Calculated properties

Calculations on a Zn atom (neighbours O at 2.01, 2.01, 2.06 and 2.06 Å; H at 2.02 Å; nearest metal Ga at 2.83 Å; 1.8 Å from the defect) at an O vacancy holding one H (charge 0; as H on metal; the missing O was bonded to 2 In, 1 Ga and 1 Zn; nearest metals Ga at 1.8 Å, Zn at 1.8 Å, In at 2.3 Å, In at 3.5 Å and In at 3.6 Å) in melt-quenched amorphous InGaZnO₄ (quench rate 270 K/ps) with HSE06 on r2SCAN geometries (remark: a learned potential made the glass; this form is never the stable one in HSE06) yield an atomic s spin population ρ_s in the PAW sphere of 0.001 electrons, an atomic p spin population (PAW sphere) of 0.001 electrons and a net spin of d character in the atom's projector augmented-wave sphere of 0.003 electrons.